With ωB97X-D3(BJ), we obtain for the gas-phase oxidative addition Ir(C2H4)(acac) + HCl → IrH(C2H4)(acac)Cl (acac: acetylacetonate) a Cl-H distance (broken bond, in the product) of 2.88 Å, a Cl-H Mayer bond order (broken bond, in the product) of 0.00, a Ir-Cl distance (new bond in the product) of 2.29 Å, a Ir-Cl Mayer bond order (new bond in the product) of 0.87, a Ir-H distance (new bond in the product) of 1.52 Å and a Ir-H Mayer bond order (new bond in the product) of 0.96. With DFT-r2SCAN, we obtain for the 11 O atoms (those within 4 Å of the defect) at an O vacancy (charge 0; the missing O was bonded to 2 Ga and 1 Zn; nearest metals Ga at 1.4 Å, Ga at 1.7 Å, Zn at 2.0 Å, Zn at 3.0 Å and In at 3.2 Å) in amorphous oxide with a metal composition of In:Ga:Zn = 2:1:2 (remark: not checked against measurements; a learned potential made the glass) a mean initial-state O 1s binding-energy shift (relative to the same atoms without the defect) of -0.03 eV. With HSE06-D3(BJ)//r2SCAN+rVV10, we obtain for MoCl5 adsorbed on a full inhibitor layer of trichloro(propyl)silane (bound by Si(nPr)Cl3 + H* → SiC3H7Cl2* + HCl; 2.7 per nm²), less one molecule per cell, on amorphous Al₂O₃ surface bearing 7.2 OH groups per nm² (slab cell with a surface area of 1.11 nm²) (remark: not checked against measurements; one patch of a glass that a learned potential made; the slab has a lower form) a molecular adsorption energy (negative if bound) of -1.54 eV. With optB88-vdW//rev-vdW-DF2, we obtain for the reaction Ni(iPr-amd)2* → Ni(CH3CH(CH2)NC(CH3)NCH(CH3)CH3)(iPr-amd)* + H* on Al/Ni-terminated NiAl(110) precovered with 12.2 Al per nm² (1.64 nm² cell, iPr-amd: N,N'-diisopropylacetamidinate) (remark: the same calculation in rev-vdW-DF2 missed its lab check on clean surfaces' barriers; the surface itself rearranges; the clean surface was searched harder than the layer; it binds differently on the clean surface) an energy of the transition state less that on the clean surface, both relative to the gas of -1.27 eV. With DFT-PBEsol, we obtain for Si self-diffusion along the Σ9 (221)[1-10] symmetric tilt grain boundary in diamond-cubic Si (charge 0) (remark: not checked against measurements; not relaxed in its magnetic state) a formation energy of the Si vacancy of 3.15 eV. Calculations on the gas-phase dissociative electron attachment e⁻ + GaMe2(OSiMe3) → GaMe2⁻ + OSiMe3 with PBE0-D3(BJ)//ωB97X-D3(BJ) (remark: not checked against measurements) yield a thermochemical threshold energy at 0 K of 3.79 eV. Calculations on the dissociation of gas-phase SnF₄(OH₂) on electron capture into neutral F and a loose fragment complex of overall formula SnF₃(OH₂)⁻ with PBE0-D3(BJ)//ωB97X-D3(BJ) (remark: not checked against measurements) yield a thermochemical threshold energy at 0 K of 0.45 eV. Calculations on an H atom (of a hydroxyl; nearest O at 0.973 and 2.39 Å; its O has Zn at 1.99 Å (which has 4 O), In at 2.16 Å (6 O), Ga at 2.30 Å (5 O)) at interstitial H (charge +1; as a hydroxyl; nearest metals Zn at 2.5 Å, In at 2.7 Å, Ga at 2.8 Å, Ga at 3.0 Å and In at 3.1 Å) in amorphous oxide with a metal composition of In:Ga:Zn = 3:1:2 with LAK on r2SCAN geometries (remark: such values missed their lab check, which had only other elements; a learned potential made the glass; the structure isn't a minimum in HSE06) yield a quadrupole coupling C_Q of ²H of 0.277 MHz and a field-gradient asymmetry η of 0.03.